| compound | space group | method | atomic volume [Å³/atom] |
|---|---|---|---|
| MnPo2 | Pa-3 | r2SCAN+rVV10 | 30.0 |
| SrNbVO6 | C2 | DFT-r2SCAN | 13.8 |
| Y4GaN5 | Pmn2_1 | DFT-r2SCAN | 14.1 |
| NaBaTi4VTcO14 | R3 | r2SCAN+U | 11.3 |